splitting of CoH(PF3)3* into co-products CoH(PF3)2* and PF3* on the (0001) face of cobalt
functional: r2SCAN+rVV10//rev-vdW-DF2
remark: the same calculation in rev-vdW-DF2 missed its lab check
activation barrier from the adsorbed reactant: 0.56 eV

HI dissociation (HI* → H* + I*) on Al/Sc-terminated Al3Sc(111) carrying 6.0 preadsorbed I per square nanometre, cell cross-section 1.16 nm^2
functional: r2SCAN+rVV10//rev-vdW-DF2
remark: the same calculation in rev-vdW-DF2 missed its lab check on clean surfaces' barriers
activation barrier from the adsorbed reactant: 0.15 eV
reverse activation barrier from the separately adsorbed products: 1.53 eV
energy of the transition state relative to the gas-phase reactant: -0.11 eV

MoO2Cl2(a) → MoOCl2(a) + O(a) on the Mo(321) surface with a preadsorbed chlorine density of 7.2 atoms/nm², cell cross-section 1.11 nm^2
functional: optB88-vdW//rev-vdW-DF2
remark: the same calculation in rev-vdW-DF2 missed its lab check on clean surfaces' barriers; the layer rearranges into a higher form than its reference, and a lower one may exist
activation barrier from the adsorbed reactant: 0.51 eV
energy of the transition state relative to the gas-phase reactant: -2.65 eV
energy of the transition state less that on the clean surface, both relative to the gas: 3.15 eV

H transfer from adsorbed Ni(CH2CHCH2) to the Ni/Si-terminated NiSi(010) surface (unit cell with b < a < c) to give Ni(CH2CHCH)* and H*
functional: r2SCAN+rVV10//rev-vdW-DF2
remark: the same calculation in rev-vdW-DF2 missed its lab check
activation barrier from the adsorbed reactant: 0.76 eV

the reaction Ru(dmbd)(CO)3* → Ru(CO)3* + dmbd* on Ru(0001) precovered with 7.5 NH per nm², 1.59 nm² cell, dmbd: 2,3-dimethylbutadiene
functional: r2SCAN+rVV10//rev-vdW-DF2
remark: the same calculation in rev-vdW-DF2 missed its lab check on clean surfaces' barriers; a ligand is bound by another atom than usual; the layer has a lower arrangement that the search missed; a lower path may have been missed; only an estimate, as no saddle converged
activation barrier from the adsorbed reactant: 1.46 eV

reaction Ti(N(CH3)2)Cl* → TiCl* + N(CH3)2* on N/Ti-terminated TiN(100)
functional: optB88-vdW//rev-vdW-DF2
remark: the same calculation in rev-vdW-DF2 missed its lab check; an earlier saddle may be higher
activation barrier from the adsorbed reactant: 1.80 eV

surface reaction Zr(C2H4)F3* → ZrF3* + C2H4* over Al-terminated D0_23-ZrAl3(110)
functional: r2SCAN+rVV10//rev-vdW-DF2
remark: the same calculation in rev-vdW-DF2 missed its lab check; the saddle has no imaginary mode on a rigid slab
activation barrier from the adsorbed reactant: 1.32 eV

reaction SiH3CH3* → CH3* + SiH3* on Si-terminated PtSi(011) (axes b < a < c) precovered with 5.1 F per nm², cell cross-section 1.58 nm^2
functional: optB88-vdW//rev-vdW-DF2
remark: the same calculation in rev-vdW-DF2 missed its lab check on clean surfaces' barriers; it may split as it lands
activation barrier from the adsorbed reactant: 2.13 eV

the reaction BH3* → BH2* + H* on Rh(111) precovered with 2.5 Me-amd per nm², 1.57 nm² cell, Me-amd: N,N'-dimethylacetamidinate
functional: rev-vdW-DF2
remark: this method missed its lab check on clean surfaces' barriers
activation barrier from the adsorbed reactant: 0.11 eV
reverse activation barrier from the separately adsorbed products: 0.25 eV

Al(CH3)Cl2* → Al(CH3)Cl* + Cl* on the Al-terminated Ni2Al3(10-11) surface
functional: rev-vdW-DF2
remark: this method missed its lab check
activation barrier from the adsorbed reactant: 0.38 eV
energy of the transition state relative to the gas-phase reactant: -1.98 eV

reaction HF* → F* + H* on Ru/Si-terminated CsCl-type RuSi(110) precovered with 10.3 F per nm², cell cross-section 0.97 nm^2
functional: RPBE//rev-vdW-DF2
remark: the surface itself rearranges; the layer rearranges into a lower form than its reference; the layer has a lower arrangement that the search missed; the barrier may be too high, as the path starts above the reactants' lowest state; counts from the reactant's rearranged layer; the top may be too high, as its layer is in a higher form than the reactant's; the search may have missed a lower arrangement of the layer; may include a further rebuilding of the surface; the layer is metastable; a lower path, on which other bonds change too, may exist
activation barrier from the adsorbed reactant: 1.93 eV

reaction AlH3(N(CH3)3)* → AlH2(N(CH3)3)* + H* on Al-terminated θ-CuAl2(001) precovered with 2.2 hfac per nm², 1.83 nm² cell, hfac: hexafluoroacetylacetonate
functional: rev-vdW-DF2
remark: this method missed its lab check on clean surfaces' barriers; the surface itself rearranges; the layer rearranges into a lower form than its reference; the layer has a lower arrangement that the search missed; counts from the reactant's rearranged layer; the top may be too high, as its layer is in a higher form than the reactant's; the search may have missed a lower arrangement of the layer
activation barrier from the adsorbed reactant: 0.53 eV

CHCNH2(ads) → CHCNH(ads) + H(ads) on Al/Cu-terminated η2-CuAl(001) in the b < c < a axis setting
functional: r2SCAN+rVV10//rev-vdW-DF2
remark: the same calculation in rev-vdW-DF2 missed its lab check
activation barrier from the adsorbed reactant: 1.43 eV
energy of the transition state relative to the gas-phase reactant: -1.23 eV

the reaction HCHO* → CH2* + O* on Ir(111) precovered with 2.9 CH2CHCH2 per nm², 1.03 nm² cell
functional: optB88-vdW//rev-vdW-DF2
remark: the same calculation in rev-vdW-DF2 missed its lab check on clean surfaces' barriers
activation barrier from the adsorbed reactant: 1.01 eV
reverse activation barrier from the separately adsorbed products: 1.27 eV
energy of the transition state less that on the clean surface, both relative to the gas: 0.11 eV

CHNH* → CNH* + H* on the Al-terminated NiAl(100) surface
functional: r2SCAN+rVV10//rev-vdW-DF2
remark: the same calculation in rev-vdW-DF2 missed its lab check
activation barrier from the adsorbed reactant: 1.72 eV

reaction Ru(Cp)* → Ru* + (Cp)* on Al/Ru-terminated RuAl(110)
functional: optB88-vdW//rev-vdW-DF2
remark: the same calculation in rev-vdW-DF2 missed its lab check; a much lower path may exist; DFT didn't follow the whole path
activation barrier from the adsorbed reactant: 1.54 eV

decomposition of AlCl3* to AlCl2* + Cl* over aluminum-terminated Al3Ta(110) with preadsorbed fluorine (15.1 atoms/nm²), cell cross-section 1.4 nm^2
functional: optB88-vdW//rev-vdW-DF2
remark: the same calculation in rev-vdW-DF2 missed its lab check on clean surfaces' barriers; the surface itself rearranges; the layer rearranges into a lower form than its reference; it may split as it lands; counts from the reactant's rearranged layer; the search may have missed a lower arrangement of the layer; may include a further rebuilding of the surface
activation barrier from the adsorbed reactant: 0.17 eV

surface step Si3H8* → SiH3SiHSiH3* + H* on the Ni termination of δ-Ni2Si(100) (cell axes b < a < c) covered beforehand with 5.7 CO per nm², cell cross-section 1.05 nm^2
functional: optB88-vdW//rev-vdW-DF2
remark: the same calculation in rev-vdW-DF2 missed its lab check on clean surfaces' barriers; the layer rearranges into a higher form than its reference, and a lower one may exist; it may split as it lands
activation barrier from the adsorbed reactant: 0.41 eV

surface reaction C2H5_ads → CH3CH_ads + H_ads on HfN(100), Hf/N termination
functional: r2SCAN+rVV10//rev-vdW-DF2
remark: the same calculation in rev-vdW-DF2 missed its lab check
activation barrier from the adsorbed reactant: 1.49 eV

dissociation of NbBr5* into NbBr4* and Br* on the Si-terminated NbSi2(10-12) surface precovered with 13.7 Si atoms/nm², cell cross-section 1.53 nm^2
functional: optB88-vdW//rev-vdW-DF2
remark: the same calculation in rev-vdW-DF2 missed its lab check on clean surfaces' barriers; the surface itself rearranges; the layer has a lower arrangement that the search missed; the barrier may be too high, as the path starts above the reactants' lowest state
activation barrier from the adsorbed reactant: 0.45 eV

the reaction SiH4* → SiH3* + H* on Si-terminated NiSi2(111) precovered with 15.6 Ni per nm², 1.15 nm² cell
functional: r2SCAN+rVV10//rev-vdW-DF2
remark: the same calculation in rev-vdW-DF2 missed its lab check on clean surfaces' barriers
activation barrier from the adsorbed reactant: 0.19 eV
reverse activation barrier from the separately adsorbed products: 0.42 eV
energy of the transition state relative to the gas-phase reactant: -1.82 eV

the reaction SiH4* → SiH3* + H* on Si-terminated tetragonal WSi2(112) precovered with 7.2 Si per nm², 1.24 nm² cell
functional: r2SCAN+rVV10//rev-vdW-DF2
remark: the same calculation in rev-vdW-DF2 missed its lab check on clean surfaces' barriers
activation barrier from the adsorbed reactant: 0.67 eV
energy of the transition state relative to the gas-phase reactant: 0.39 eV
energy of the transition state less that on the clean surface, both relative to the gas: 0.25 eV

SiCl2N(CH3)2* dissociating to N(CH3)2* + SiCl2* on Mo/Si-terminated tetragonal MoSi2 (110)
functional: RPBE//rev-vdW-DF2
activation barrier from the adsorbed reactant: 0.97 eV

reaction AlH(CH3)2* → AlH(CH3)* + CH3* on Al/Ir-terminated IrAl(110) precovered with 7.8 CH3 per nm², cell cross-section 1.02 nm^2
functional: rev-vdW-DF2
remark: this method missed its lab check on clean surfaces' barriers; an adsorbed state may be short-lived; the saddle has no imaginary mode on a rigid slab; the surface itself rearranges; the layer rearranges into a higher form than its reference, and a lower one may exist
activation barrier from the adsorbed reactant: 1.68 eV